* magnesium oxide (Fm-3m), Pd_Mg, M_tot = 0 μ_B at q = +2, M_tot = 1 μ_B at q = +1: r²SCAN (remark: the carrier changes its orbital on the way; such barriers missed their lab check, and real ones can be far lower) Marcus barrier for electron capture in charge state +2 2.02 eV, classical barrier for hole capture at charge state +1 (configuration-coordinate diagram) 0.00 eV, Marcus barrier height for hole trapping at the defect with charge +1 0.01 eV
* wurtzite gallium nitride, F_i-H_i associate, total magnetic moment 1 μB for q = +1 and 0 μB for q = 0, metastable configuration at q = 0: HISS (remark: the same atoms are lower as another defect; the carrier changes its orbital on the way; from an extrapolated curve; such barriers missed their lab check, and real ones can be far lower) Marcus barrier for electron capture in charge state +1 0.19 eV, classical barrier for hole capture at charge state 0 (configuration-coordinate diagram) 0.42 eV, Marcus barrier height for hole trapping at the defect with charge 0 0.21 eV
* baddeleyite-type hafnium oxide, N_O-Vac_O associate, first O site 4-coordinate by Hf, mean 2.20 Å, second O site 3-coordinate by Hf, mean 2.08 Å, spin-only moments 1 μB (charge +2) and 0 μB (charge +1), charge +2 in a higher-lying local minimum: DD-r2SCAN (remark: one charge is never the lowest (negative U); the host also self-traps holes; such barriers missed their lab check, and real ones can be far lower) Marcus barrier height for hole trapping at the defect with charge +1 0.00 eV
* B4 zinc oxide, C_O, total magnetic moment 0 μB for q = +6 and 1 μB for q = +5, metastable configuration at q = +6: DD-r2SCAN (remark: one charge is never the lowest (negative U); an unsure charge correction; one vibration describes it poorly; from an extrapolated curve; such barriers missed their lab check, and real ones can be far lower) Marcus barrier for electron capture in charge state +6 0.07 eV, Marcus barrier height for hole trapping at the defect with charge +5 0.00 eV
* zinc-blende ZnS, S_Zn, M_tot = 0 μ_B at q = 0, M_tot = 1 μ_B at q = -1: r²SCAN (remark: a lower electronic state was found; the carrier changes its orbital on the way; one vibration describes it poorly; such barriers missed their lab check, and real ones can be far lower) Marcus barrier for electron capture in charge state 0 0.01 eV
* ordered Hf0.5Zr0.5O2 (Pc), Vac_Hf, M_tot = 0 μ_B at q = 0, M_tot = 1 μ_B at q = -1: DD-r2SCAN (remark: the same atoms are lower as another defect; a lower electronic state was found; the carrier changes its orbital on the way; one vibration describes it poorly; such barriers missed their lab check, and real ones can be far lower) Marcus barrier for electron capture in charge state 0 0.11 eV
* α-alumina, Ni_Al, M_tot = 1 μ_B at q = 0, M_tot = 2 μ_B at q = -1: r²SCAN (remark: such barriers missed their lab check, and real ones can be far lower) Marcus barrier height for hole trapping at the defect with charge -1 0.12 eV
* bixbyite indium oxide, C_O-H_i associate, M_tot = 1 μ_B at q = 0, M_tot = 0 μ_B at q = -1: HISS (remark: one charge is never the lowest (negative U); the carrier changes its orbital on the way; the host also self-traps holes; such barriers missed their lab check, and real ones can be far lower) Marcus barrier height for hole trapping at the defect with charge -1 0.68 eV